{"formula": "CuZn(110) on Na2O(111) (antifluorite structure)", "xc": "r2SCAN+rVV10", "film–substrate separation [Å]": 2.85}
{"formula": "Zr₃GeO₈(101) [I4̄2m]/SrSi₆N₈(110) [Imm2]", "xc": "r2SCAN+rVV10", "minimum distance across the interface d_min [Å]": 1.67}